orthorhombic BaTaNO₂ [Imma, #74]
functional: PBEsol
hole mass (harmonic mean over directions): 0.249 m_e
median energy of the optical transitions: 4.165 eV

orthorhombic Sc₂PbZrO₆ [Pmn2₁, #31], S(O) defect (site 1 of 4), 1/24 substitution
functional: PBEsol
substitution energy: 3.57 eV